Simulation summary

Q: What does RPBE-D3//r2SCAN+rVV10 give for CH4 adsorbed on α-quartz SiO2(10-10) with 7.6 vicinal silanols per nm² (coverage 0.76 per nm², intact) (remark: the same calculation in r2SCAN+rVV10 missed its lab check)?
A: The adsorption energy, negative when adsorption is favourable is -0.14 eV.

Task: estimate the ωB97M-V//r2SCAN+rVV10 result for EtSH adsorbed on bare tetragonal SrTiO3(001), TiO2-ended (intact molecule, surface coverage 0.83 nm^-2) (remark: not checked against measurements; the real surface's reconstruction is left out).
Answer: adsorption energy, negative when adsorption is favourable -1.07 eV

Q: What does r2SCAN+rVV10//rev-vdW-DF2 give for CH3N(CH3)CH2CHCH2 adsorbed on Al-terminated Ni2Al3(10-11) (remark: the same calculation in rev-vdW-DF2 missed its lab check)?
A: The surface binding energy of the adsorbate, Eb (negative if bound) is -2.83 eV and the ΔEf (vs. CH4(g), NH3(g), H2(g)) is 3.18 eV.

Q: What does r2SCAN+rVV10//rev-vdW-DF2 give for 1,3-cyclohexadiene on the Mo(110) surface with 1.8 CH2CHCHCH2/nm² preadsorbed (1.12 nm² cell, chd: 1,3-cyclohexadiene) (remark: the same calculation in rev-vdW-DF2 missed its lab check on clean surfaces; the layer has a lower arrangement that the search missed)?
A: The surface binding energy of the adsorbate, Eb (negative if bound) is -2.70 eV and the E_ads − E_ads(clean surface), positive if weaker is 0.34 eV.

Q: What does optB88-vdW//rev-vdW-DF2 give for Ru(acac)2(CO)2 adsorbed on Ru(10-15) precovered with 8.9 H per nm² (1.69 nm² cell, acac: acetylacetonate) (remark: the same calculation in rev-vdW-DF2 missed its lab check on clean surfaces)?
A: The surface binding energy of the adsorbate, Eb (negative if bound) is -2.46 eV.

Q: What does optB88-vdW//rev-vdW-DF2 give for the SiH3Cl adsorbate on a tetragonal WSi2(112) slab with Si termination and a pre-existing Cl adlayer of 8.0 atoms nm⁻² (slab cell with a surface area of 1.24 nm²) (remark: the same calculation in rev-vdW-DF2 missed its lab check on clean surfaces; the surface itself rearranges; the layer has a lower arrangement that the search missed; may include a further rebuilding of the surface)?
A: The surface binding energy of the adsorbate, Eb (negative if bound) is -0.34 eV and the E_ads − E_ads(clean surface), positive if weaker is 0.05 eV.

Task: estimate the RPBE-D3//r2SCAN+rVV10 result for CoCp2 adsorbed on Ge(100)-(2×1), with one Cl on each dimer atom (intact molecule, surface coverage 0.78 nm^-2) (remark: not checked against measurements; the gap nearly closes, so it's sensitive to the cell and method).
Answer: adsorption energy, negative when adsorption is favourable -1.14 eV

Task: estimate the optB88-vdW//rev-vdW-DF2 result for Co(acac)2 adsorbed on Si-terminated CoSi2(111) precovered with 6.1 Co per nm² (1.49 nm² cell, acac: acetylacetonate) (remark: the same calculation in rev-vdW-DF2 missed its lab check on clean surfaces).
Answer: surface binding energy of the adsorbate, Eb (negative if bound) -3.31 eV and E_ads − E_ads(clean surface), positive if weaker -1.32 eV

Q: What does optB88-vdW//rev-vdW-DF2 give for RuO4 adsorbed on Ru/Si-terminated CsCl-type RuSi(110) precovered with 12.3 H per nm² (0.97 nm² cell) (remark: the same calculation in rev-vdW-DF2 missed its lab check on clean surfaces; the surface itself rearranges; the layer rearranges into a higher form than its reference, and a lower one may exist; an adsorbed state may be short-lived)?
A: The surface binding energy of the adsorbate, Eb (negative if bound) is -4.73 eV and the E_ads − E_ads(clean surface), positive if weaker is 0.52 eV.

Q: What does rev-vdW-DF2 give for Ti(CH3)Cl3 on γ-TiAl(110), Al-terminated, precovered with Cl (8.8 nm⁻²) (slab cell with a surface area of 1.37 nm²) (remark: this method missed its lab check on clean surfaces; the surface itself rearranges; the layer rearranges into a lower form than its reference; an adsorbed state may be short-lived; the search may have missed a lower arrangement of the layer; may include a further rebuilding of the surface; the layer is metastable)?
A: The surface binding energy of the adsorbate, Eb (negative if bound) is -0.44 eV.

Task: estimate the r2SCAN+rVV10//rev-vdW-DF2 result for AlH3(N(CH3)3) on Al/Co-terminated CoAl(110) with 3.3 CH2CHCH2 nm⁻² preadsorbed (slab cell with a surface area of 0.91 nm²) (remark: the same calculation in rev-vdW-DF2 missed its lab check on clean surfaces; the slab's lower magnetic state isn't used).
Answer: surface binding energy of the adsorbate, Eb (negative if bound) -3.32 eV

Task: estimate the rev-vdW-DF2 result for RuCl4 on Al-terminated RuAl(100) with 2.8 preadsorbed CH3CH(CH2)CH3 per nm² (slab cell with a surface area of 1.07 nm²) (remark: this method missed its lab check on clean surfaces; the layer rearranges into a higher form than its reference, and a lower one may exist).
Answer: surface binding energy of the adsorbate, Eb (negative if bound) -5.65 eV and E_ads − E_ads(clean surface), positive if weaker 1.18 eV